Calculations on the gas-phase ligand exchange Ta(CH3)4Cl + Al(CH3)3 → Ta(CH3)5 + Al(CH3)2Cl with CCSD(T)//ωB97X-D3(BJ) (remark: not checked against measurements) yield a ΔH_rxn at 298 K of 14.2 kJ/mol.
Calculations on the gas-phase ligand exchange Zr(CH3)2F2 + Al(CH3)3 → Zr(CH3)3F + Al(CH3)2F with r²SCAN-D4//ωB97X-D3(BJ) (remark: not checked against measurements) yield a ΔH_rxn at 298 K of 34.2 kJ/mol.
With PBE0-D3(BJ)//ωB97X-D3(BJ), we obtain for the reaction of SiH3N(CH3)2 with (CH3)2NNH2 to form SiH3NHN(CH3)2 and HN(CH3)2 in the gas phase a ΔH_rxn at 298 K of -1.2 kJ/mol.
Calculations on the gas-phase abstraction Cu(hfac)(cod) + OH → Cu(cyclo[CH2CH2CHCHCH2CHCHCH])(hfac) + H2O (cod: 1,5-cyclooctadiene, hfac: hexafluoroacetylacetonate) with PBE0-D3(BJ)//ωB97X-D3(BJ) (remark: the same calculation in ωB97M-V missed its lab check on transition metals' reaction enthalpies) yield a ΔH_rxn at 298 K of -133.7 kJ/mol.
With ωB97M-V//ωB97X-D3(BJ), we obtain for the ligand redistribution GaHF2(g) + AlH3(g) → GaH2F(g) + AlH2F(g) (remark: not checked against measurements) a ΔH_rxn at 298 K of -101.2 kJ/mol, a Gibbs free energy change for the reaction at 100 °C and 1 bar of -104.6 kJ/mol, a Gibbs free energy change for the reaction at 200 °C and 1 bar of -105.5 kJ/mol, a Gibbs free energy change for the reaction at 300 °C and 1 bar of -106.3 kJ/mol and a Gibbs free energy change for the reaction at 400 °C and 1 bar of -107.1 kJ/mol.
Calculations on the gas-phase protolysis Ni(tmeda)Cl2 + (CH3)2NNH2 → Ni(CH3N(CH3)NH)(tmeda)Cl + HCl (tmeda: tetramethylethylenediamine) with r²SCAN-D4//ωB97X-D3(BJ) (remark: the same calculation in ωB97M-V missed its lab check on transition metals' reaction enthalpies; a ground state's spin is unsure) yield a ΔH_rxn at 298 K of 119.4 kJ/mol.
With CCSD(T)//ωB97X-D3(BJ), we obtain for the gas-phase ligand exchange SiHBr3 + AlH3 → SiH2Br2 + AlH2Br (remark: not checked against measurements) a ΔH_rxn at 298 K of -78.2 kJ/mol.
Calculations on MoOCl4 + HCOOH → Mo(HCOO)(OH)Cl4 (addition, gas phase) with r²SCAN-D4//ωB97X-D3(BJ) (remark: not checked against measurements; a species has a lower, rearranged form) yield a ΔH_rxn at 298 K of 56.4 kJ/mol.
With PBE0-D3(BJ)//ωB97X-D3(BJ), we obtain for the gas-phase ligand exchange Nb((CH3)3CN)(N(CH3)2)3 + SiH(CH3)3 → NbH((CH3)3CN)(N(CH3)2)2 + Si(CH3)3(N(CH3)2) (remark: not checked against measurements) a ΔH_rxn at 298 K of 34.1 kJ/mol.
With CCSD(T)//ωB97X-D3(BJ), we obtain for the abstraction SiCl(CH3)3(g) + Cl(g) → SiCl(CH2)(CH3)2(g) + HCl(g) a ΔH_rxn at 298 K of -3.1 kJ/mol.
With PW6B95-D3(BJ)//ωB97X-D3(BJ), we obtain for the reaction of MoF5 with CH3OH to form Mo(CH3O)F4 and HF in the gas phase (remark: the same calculation in ωB97M-V missed its lab check on transition metals' reaction enthalpies) a ΔH_rxn at 298 K of -31.5 kJ/mol.
With PBE0-D3(BJ)//ωB97X-D3(BJ), we obtain for the gas-phase reaction MoOCl4 + C6H5OH → Mo(OC6H5)(OH)Cl4 (second reactant: a molecular model of a phenolic hydroxyl; surface modeled: an oxidised carbon mask, or a resist) (remark: not checked against measurements) a ΔH_rxn at 298 K of 12.7 kJ/mol.